Computed values

When orthorhombic Ba-Zn-Ga compound BaZn$_{2}$Ga$_{5}$ (space group Immm) is calculated with r2SCAN+SOC (remark: doubtful: it includes the strain energy of another functional's geometry), the E$_{form}$ is -0.25 eV/atom.
We ran rev-vdW-DF2 on monoclinic SnZrSe$_{3}$Te (space group Cc) and found that its E$_{form}$ is -0.71 eV/atom.